First-principles data

YSH (P63/mmc), +1% biaxial strain in the (11-20) plane
functional: r²SCAN
lowest optical-branch frequency at the BZ center (negative for an imaginary mode): 120.0 1/cm

orthorhombic Al$_{2}$CaSr (No. 38)
functional: HSE06
lowest optical-branch frequency at the BZ center (negative for an imaginary mode): 119.5 1/cm

tetragonal Co$_{2}$VTiSb$_{2}$ (No. 115)
functional: r²SCAN
lowest optical-branch frequency at the BZ center (negative for an imaginary mode): 94.01 1/cm

cubic ZnNiCoZr (No. 216), +1% uniaxial strain along [111], other dimensions held
functional: r²SCAN
lowest optical-branch frequency at the BZ center (negative for an imaginary mode): 155.6 1/cm

rhombohedral Al$_{6}$GaP$_{4}$As$_{3}$ (No. 160), +2% biaxial strain in the (11-20) plane
functional: r²SCAN
lowest optical-branch frequency at the BZ center (negative for an imaginary mode): 47.35 1/cm

rhombohedral Ga$_{5}$InB$_{2}$Sb$_{8}$ (No. 160), -1% uniaxial strain along [11-20]
functional: GGA-PBEsol
lowest optical-branch frequency at the BZ center (negative for an imaginary mode): 22.55 1/cm

cubic Sc$_{3}$MgO (No. 221), +4.5% shear strain between [110] and [001]
functional: SevenNet-l3i5 (machine-learned potential)
lowest optical-branch frequency at the BZ center (negative for an imaginary mode): 45.03 1/cm

orthorhombic HgF$_{2}$ (No. 62), +3% uniaxial strain along [100]
functional: HSE06
lowest optical-branch frequency at the BZ center (negative for an imaginary mode): 28.85 1/cm

orthorhombic NiCoZrHf (No. 38), +2% biaxial strain in the (001) plane, other dimensions held
functional: PET-OMat-S (machine-learned potential)
lowest optical-branch frequency at the BZ center (negative for an imaginary mode): 105.0 1/cm

tetragonal Ir$_{7}$Ag (No. 123), -1% biaxial strain in the (110) plane
functional: r²SCAN
lowest optical-branch frequency at the BZ center (negative for an imaginary mode): 51.41 1/cm

Hg2GaAl (C2/m)
functional: GGA-PBEsol
lowest optical-branch frequency at the BZ center (negative for an imaginary mode): 52.30 1/cm

cubic GaRhFeZr (No. 216), +0.75% biaxial strain in the (001) plane
functional: HSE06
lowest optical-branch frequency at the BZ center (negative for an imaginary mode): 187.6 1/cm

trigonal Zn$_{3}$HgCd$_{2}$S$_{6}$ (No. 156), +2% biaxial strain in the (10-10) plane, other dimensions held
functional: r²SCAN
lowest optical-branch frequency at the BZ center (negative for an imaginary mode): 24.63 1/cm

rhombohedral Al$_{2}$InB$_{2}$As$_{5}$ (No. 160), +3.38% shear strain between [11-20] and [0001]
functional: PET-OMat-S (machine-learned potential)
lowest optical-branch frequency at the BZ center (negative for an imaginary mode): 35.31 1/cm

tetragonal Ir$_{2}$CaSiP (No. 107)
functional: GGA-PBEsol
lowest optical-branch frequency at the BZ center (negative for an imaginary mode): 102.0 1/cm
300 K lattice-scattering resistivity in the basal plane: 21.22 micro-ohm cm
c-axis ρ$_{e}$-ph at 300 K: 12.64 micro-ohm cm
electron-phonon interaction constant lambda: 0.251
electron MFP at 300 K: 11.77 nm

rhombohedral SnPb$_{3}$O$_{6}$ (No. 148), at 1.5 GPa
functional: PET-OMat-S (machine-learned potential)
lowest optical-branch frequency at the BZ center (negative for an imaginary mode): 50.90 1/cm

orthorhombic PtIrRuV (No. 47), on the lattice of VFeIrPt
functional: MACE-MPA-0 (machine-learned potential)
lowest optical-branch frequency at the BZ center (negative for an imaginary mode): 125.0 1/cm

monoclinic PtPdSr$_{2}$P$_{2}$ (No. 7)
functional: MACE-MPA-0 (machine-learned potential)
lowest optical-branch frequency at the BZ center (negative for an imaginary mode): 65.90 1/cm

cubic NbGaF$_{6}$ (No. 225)
functional: GGA-PBEsol
lowest optical-branch frequency at the BZ center (negative for an imaginary mode): -32.47 1/cm
average high-frequency dielectric constant: 2.235
directionally averaged long-wavelength refractive index: 1.495
extraordinary minus ordinary refractive index: 0.000

hexagonal GaRh$_{3}$CaGe (No. 187)
functional: PET-MAD-S 1.6 (machine-learned potential)
lowest optical-branch frequency at the BZ center (negative for an imaginary mode): 78.41 1/cm

Y3Ni2O6 (I4/mmm)
functional: r²SCAN
lowest optical-branch frequency at the BZ center (negative for an imaginary mode): 44.57 1/cm

orthorhombic CuIrTa (No. 44)
functional: HSE06
lowest optical-branch frequency at the BZ center (negative for an imaginary mode): 110.4 1/cm

rhombohedral BAl$_{6}$P$_{6}$As (No. 160)
functional: PET-OMAD-S (machine-learned potential)
lowest optical-branch frequency at the BZ center (negative for an imaginary mode): 48.29 1/cm

orthorhombic PbAlLa$_{2}$ (No. 38)
functional: r²SCAN
lowest optical-branch frequency at the BZ center (negative for an imaginary mode): 76.94 1/cm